First-principles data

[r2SCAN ΔSCF on r2SCAN+rVV10 geometries] clean GaAs(110), surface As atom (bonded to Ga, and to 2 O of the adsorbate; 1.4 Å above the adsorbate-free surface's top heavy atom) beside reacted O3 (split into O2 (on As and Ga) and O (on Ga)), 0.74 nm⁻² coverage (remark: its lab check passed, but had no case like this; its calibration, in a metal, may not carry over; other products may be lower; less sure, as electrons probably drifted into a level that the hole pulls down): core-level As 3d5/2 binding energy (from the vacuum level of the adsorbate-free surface, calibrated to one measured line) = 47.60 eV